Calculated properties

compound  symmetry  case  theory  result
Ga3CoTi2 (10-10) surface  P63/mmc, no. 194  d_slab = 13.0 Å  r²SCAN+rVV10  DOS within ~0.2 eV of EF 0.512 states/eV per atom; spin polarization P close to the Fermi level 8.22 %; maximum atom-resolved spin moment 1.065 Bohr magnetons
NiCa2 (001) surface  Cmcm, no. 63  d_slab = 6.0 Å  r2SCAN  DOS within ~0.2 eV of EF 0.601 states/eV per atom